First-principles data

HSE06 ΔSCF on r2SCAN+rVV10 geometries run on clean Si(100)-p(2×2) with buckled dimers, surface Si atom (bonded to 3 Si, and to C of the adsorbate; 0.3 Å below the adsorbate-free surface's top heavy atom) beside intact adsorbed acetylacetone (enol), surface concentration Γ = 0.85 nm⁻² (remark: at best metastable, as a reacted form is lower) finished: Si 2p3/2 core ionization energy (relative to the vacuum level of the surface with no adsorbate, calibrated using one experimental peak) = 104.33 eV, Si 2p3/2 binding energy shift relative to the substrate peak = 0.04 eV